Simulation summary

* Ge4Te3S in Pm-3m: PET-MAD-S 1.6 (machine-learned potential) (remark: doubtful: the cell and its end members may not have kept one structure) formation energy referenced to the Fm-3m phases of GeS and GeTe 60.64 meV/atom
* YNi2B2C in I4/mmm, Mn-for-Ni substitution, Mn doping level: 10%: GGA-PBE unit-cell parameter a 3.535 angstrom, unit-cell edge length c 10.48 angstrom, average distance from the dopant site to its 4 nearest neighbors 2.038 angstrom, change in average atomic volume 0.187 %
* Na2AuAs in Cmcm: r2SCAN meta-GGA (remark: doubtful: it includes the strain energy of another functional's geometry) E_form -0.6 eV atom⁻¹
* GeSi2N4 in I-42d, Se-for-N substitution, sublattice concentration 1/16: rSCAN calculated largest Eg near the Fermi energy 1.067 eV, calculated energy separation between the highest filled and lowest empty states 0.000 eV
* 1T-SnSSe, sheet, N = 2 layers: HSE06 hybrid DFT (remark: doubtful) ionization energy 6.4 eV
* BiTeCl in P6_3mc, sheet, N = 3 layers: PBE+D3(BJ) (remark: doubtful) electron affinity (EA) 6.6 eV
* MoSeTe in P-3m1, sheet, N = 5 layers: PBE+D3(BJ) (remark: doubtful) ionization energy 4.1 eV
* Pd2InAs in Pmn2_1, (100) surface, 3.5 Å thick film: r2SCAN meta-GGA (remark: doubtful: it includes the strain energy of another functional's geometry) specific surface energy 0.8 J/m²
* In2GaAl2As5 in Cm: MACE-MPA-0+D3(BJ) (machine-learned potential) volume per atom 25 Å³/atom
* Al3PAs2 in Imm2: HSE06 hybrid DFT calculated largest Eg near the Fermi energy 2.172 eV, calculated energy separation between the highest filled and lowest empty states 2.172 eV
* Ta2NbN3 in P-62c, (10-10) surface, 4.5 Å thick film: DFT-LDA electron work function 4.4 eV
* SnPS3 in R-3, sheet, 2 layers: r2SCAN+rVV10 CBM effective mass 0.73 m₀
* HfZrO4 in Cmmm: GGA-PBE E_form -3.5 eV atom⁻¹
* Ir2PtNiSi4 in Pm, Au-for-Ir substitution (next to 2 Ir, 2 Ni and 6 Si), sublattice concentration 1/8: DFT-LDA density of states within about 0.4 eV of the Fermi energy 0.244 states/eV per atom
* ZrC in P63mc: HSE06@PBE calculated largest Eg near the Fermi energy 1.237 eV, calculated energy separation between the highest filled and lowest empty states 1.237 eV
* MnFe in P4/mmm, (110) surface, 3.4 Å film: GGA-PBE (remark: doubtful: it includes the strain energy of another functional's geometry) specific surface energy 3.3 J/m²